Gd2Hf2O7 [Fd-3m], (211) surface
functional: r2SCAN
surface energy: 1.9 J/m2

Y2HfN3 [P-3m1], (10-12) surface
functional: RPBE
adsorption energy of N by RPBE: 0.56 eV

ScVC2(10-14) slab [#166]
functional: the study of adsorption in HSE06 (starting from r2SCAN's structures)
adsorption energy of O by HSE06: -0.59 eV

CsCo3S4 [#191]
functional: r2SCAN
energy of formation: -0.7 eV/atom

IrPd12Pt3Sb16 [P-3m1]
functional: r2SCAN
density: 10.07 g/cm³
energy above competing phases: 51 meV/atom
cohesive energy: 3.98 eV/atom
states at Fermi level: 0.53 per eV per atom

Ga18Se17 [#12]
functional: r2SCAN+rVV10
calculated band gap: 0.7 eV

Nd8Y4Mg4O20BrCl3 [#1]
functional: r2SCAN+rVV10
share of the equilibrium shape on its main form of face: 71 %

Ca3V2H4Si2O8 [#122]
functional: HSE06
calculated least direct gap: 3.46 eV

ordered ScAs0.5P0.5(10-14) slab [#166]
functional: r2SCAN
surface energy: 0.8 J/m2

CaTi2O5 [#55]
functional: HSE06
calculated least direct gap: 4.42 eV
density: 3.81 g/cm³
energy above competing phases: -2 meV/atom

Hf5In2B8 [C2/m]
functional: r2SCAN
net moment: 0.0 μB/atom

Al3VO6 [#1]
functional: r2SCAN+U
energy of formation: -3.2 eV/atom

Li11AgZr4Nb4Te8O48 [#1]
functional: r2SCANh
energy of formation: -2.1 eV/atom

BaSi4O9 [P-6c2], interstitial H
functional: derived from HSE06, and from the study of a defect (r2SCAN, against HSE06's band edges)
formation energy of H⁺ at hydrogen's donor level: 2.52 eV

CsRbPdGe2(001) slab [#2]
functional: PBEsol
surface energy: 0.2 J/m2

CsPd4Se2Cl4 [#121]
functional: r2SCAN
volume: 26 Å³/atom